Crystal  Space group  Case  Method  Remark  Result
gallium antimonide  -  Mo interstitial defect (Moᵢ)  DD-RSH-CAM  an unsure finite-size correction; a lower state may be missing; this method missed its lab check on levels  E_ZPL (electron capture, initial charge +1) 0.61 eV; E_rel (e⁻ capture at q = +1) 0.10 eV; ⟨ħω⟩ (e⁻ capture, initial q = +1) 18 meV; Huang–Rhys factor (lower bound) for electron capture in the +1 charge state 5.8; classical barrier for nonradiative electron capture in the +1 charge state 0.63 eV; PL peak position for radiative electron capture by the +1 charge state 0.51 eV
transition state of the gas-phase oxygen transfer OsO4 + CO → OsO3 + CO2  -  along the singlet reaction coordinate  ωB97X-D3(BJ)  spin-contaminated  breaking Os–O bond length 1.83 Å; Mayer bond order for the Os-O bond being cleaved 1.11; C···O separation in the nascent bond 1.63 Å; Mayer bond index for the forming C-O bond 0.54
BN  F-43m  vacancy of B, charge -2, spin 1/2, about C3v symmetry, nucleus: B with 4 N at 1.56 to 1.57 Å, 2.86 Å from the atom with the most spin, mean of 3 alike  r2SCAN on HSE06 geometries  -  ¹¹B nuclear quadrupole coupling eQV_zz/h 0.09 MHz; Voronoi spin population of the atom -0.002 electrons
alpha-PbO₂-type polymorph of TiO₂ with 2 gallium and 2 antimony co-substituted for titanium in every 8 formula units  -  lowest-energy config. found, stress σ = 0  HSE06 on r2SCAN+rVV10 geometries  the same calculation in r2SCAN+rVV10 missed its lab check; these methods wrongly put other TiO2 phases below rutile; the α-PbO2-type cell's phonons weren't tested  energy difference ΔE relative to the rutile structure 52.2 meV per formula unit
methylated a-SiO₂ representing SiOCH, with surface densities of 2.8 nm⁻² for Si-CH₃ and 1.4 nm⁻² for OH  -  reaction [C2H3O2]* + CoCp2 → C5H5* + [C2H3O2]Co(C5H5) (CoCp2 = bis(cyclopentadienyl)cobalt) at a full inhibitor layer of acetic acid (bound by AcOH + OH* → C2H3O2* + H2O; 0.7 per nm²), A = 1.45 nm² per cell  r2SCAN+rVV10  not checked against measurements; one patch of a glass that a learned potential made; the by-product is still bonded; the slab may have a lower form  energy of the byproduct-bound intermediate relative to the separated reactants 1.12 eV
isolated Mo⁰–Au⁰ atom pair  -  lab energies for Au on stationary Mo, classical scattering off the repulsive wall of the lowest electronic state found  scalar-relativistic r2SCAN  not checked against measurements  Sn(E = 305 eV) 700 eV Å²; Sn(E = 916 eV) 1380 eV Å²; Sn(E = 3053 eV) 2720 eV Å²; Sn(E = 9158 eV) 4570 eV Å²
non-crystalline In–Ga–Zn oxide with [In]:[Ga]:[Zn] = 1:3:6  -  Zn atom (bonded to 5 O; 2.64 Å from the defect) at interstitial H (charge -1; as a hydroxyl; nearest metals Ga at 2.3 Å, Zn at 2.4 Å, Zn at 2.5 Å, Zn at 2.6 Å and Zn at 2.6 Å)  DFT (r2SCAN)  not checked against measurements; a learned potential made the glass; metals trap two of the electrons, and in HSE06 such forms are almost never as stable as charge +1; includes a lasting rearrangement of the glass; without the cell's charged background, about 0.2 eV higher per unit of positive charge; with the core hole its sign may differ  initial-state Zn 1s core-level shift (CLS) from the mean Zn binding energy in the defect-free film -0.13 eV; initial-state zinc 1s core-electron binding energy minus that of the same atom without the defect -0.31 eV
CF₄ on the fully Si–H terminated Si(110) surface  -  0.80 intact molecules per nm²  r2SCAN+rVV10  -  net Bader charge of the adsorbate -0.02 e; adsorption-induced vacuum level shift -0.02 eV